First-principles data

When Si migration by the vacancy mechanism in Ni2Al3 (P-3m1) (on Ni's site, paired with a vacancy of Ni, rich limits set by the pure elements or spontaneous vacancies, ignoring other compounds) is calculated with optB86b-vdW on r2SCAN geometries (remark: the same calculation in r2SCAN missed its lab check; the whole cell distorts, so it may depend on the cell's size; an upper bound; diffusion in real samples may be far faster), the diffusion activation energy at the equilibrium vacancy concentration under Ni-rich conditions is 4.42 eV and the diffusion activation energy at the equilibrium vacancy concentration under Al-rich conditions is 2.87 eV.

We ran RPBE on r2SCAN geometries on Sn migration by the vacancy mechanism in MoC (P-6m2) (on C's site, paired with a vacancy of C, rich limits set by the pure elements or spontaneous vacancies, ignoring other compounds) (remark: the same calculation in r2SCAN missed its lab check; an upper bound; diffusion in real samples may be far faster) and found that its diffusion activation energy at the equilibrium vacancy concentration under Mo-rich conditions is 3.83 eV and its diffusion activation energy at the equilibrium vacancy concentration under C-rich conditions is 4.19 eV.

We ran optB86b-vdW on r2SCAN geometries on vacancy-mediated manganese diffusion in Al1 Sc1 (Pm-3m, #221) (substitutional on the Al site, paired with an Al vacancy, chemical potentials limited by the elemental phases or spontaneous vacancy formation, competing compounds neglected) (remark: the same calculation in r2SCAN missed its lab check; the whole cell distorts, so it may depend on the cell's size; an upper bound; diffusion in real samples may be far faster) and found that its diffusion activation energy at the equilibrium vacancy concentration under Sc-rich conditions is 3.15 eV and its diffusion activation energy at the equilibrium vacancy concentration under Al-rich conditions is 4.10 eV.

When vacancy-mediated tungsten diffusion in HfB2 (hafnium diboride) (P6/mmm, #191) (substitutional on the Hf site, paired with a Hf vacancy, chemical potentials limited by the elemental phases or spontaneous vacancy formation, competing compounds neglected) is calculated with optB86b-vdW on r2SCAN geometries (remark: the same calculation in r2SCAN missed its lab check; may not be converged with the cell's size; a lower path may be missing; diffusion in real samples may be far faster), the diffusion activation energy at the equilibrium vacancy concentration under Hf-rich conditions is 11.09 eV and the diffusion activation energy at the equilibrium vacancy concentration under B-rich conditions is 7.96 eV.

When In migration by the vacancy mechanism in Pd2Si (P-62m) (on Pd's site, paired with a vacancy of Pd, rich limits set by the pure elements or spontaneous vacancies, ignoring other compounds) is calculated with RPBE on r2SCAN geometries (remark: the same calculation in r2SCAN missed its lab check; diffusion in real samples may be far faster), the diffusion activation energy at the equilibrium vacancy concentration under Pd-rich conditions is 2.33 eV and the diffusion activation energy at the equilibrium vacancy concentration under Si-rich conditions is 1.33 eV.

We ran RPBE on r2SCAN geometries on vacancy-mediated silicon diffusion in VN (vanadium(III) nitride) (P-6m2, #187) (substitutional on the N site, paired with a N vacancy, chemical potentials limited by the elemental phases or spontaneous vacancy formation, competing compounds neglected) (remark: the same calculation in r2SCAN missed its lab check; a structure wasn't relaxed in its final electronic state; an upper bound; diffusion in real samples may be far faster) and found that its diffusion activation energy at the equilibrium vacancy concentration under V-rich conditions is 3.91 eV and its diffusion activation energy at the equilibrium vacancy concentration under N-rich conditions is 5.85 eV.

We ran RPBE on r2SCAN geometries on Re migration by the vacancy mechanism in Mo3Al (Pm-3n) (on Mo's site, paired with a vacancy of Mo, rich limits set by the pure elements or spontaneous vacancies, ignoring other compounds) (remark: the same calculation in r2SCAN missed its lab check; an upper bound; diffusion in real samples may be far faster) and found that its diffusion activation energy at the equilibrium vacancy concentration under Mo-rich conditions is 6.19 eV and its diffusion activation energy at the equilibrium vacancy concentration under Al-rich conditions is 5.89 eV.

We ran PBEsol on r2SCAN geometries on vacancy-mediated iridium diffusion in HfN (hafnium(III) nitride) (Fm-3m, #225) (substitutional on the Hf site, paired with a Hf vacancy, chemical potentials limited by the elemental phases or spontaneous vacancy formation, competing compounds neglected) (remark: the same calculation in r2SCAN missed its lab check; diffusion in real samples may be far faster) and found that its diffusion activation energy at the equilibrium vacancy concentration under Hf-rich conditions is 4.69 eV and its diffusion activation energy at the equilibrium vacancy concentration under N-rich conditions is 2.79 eV.